Computed values

Formula & Space group & Theory & Remark & Result \\
\hline
NiAl/InP(110) stack & - & r2SCAN with HSE06 band edges & this method failed a lab check: a barrier's change between two contacts on one III–V crystal; this method failed a lab check: a barrier's change between two nitrides or other such compounds on Si or Ge & Schottky barrier to the conduction band 0.197 eV; Schottky barrier to the valence band 1.14 eV \\
Fe5Co3 & Im-3m & DFT (r2SCAN) & - & magnetic moment per atom 2.4 μB per atom \\